DFT results

When F at the Σ13 (431)[-111] symmetric tilt grain boundary in bcc Mo (one solute atom per 1.01 nm²) is calculated with RPBE (remark: only its sign in r2SCAN was checked against measurements), the Rice-Wang change in the work of separation per solute atom (negative if embrittling) (solute at its most stable site on either fracture surface) is -3.73 eV.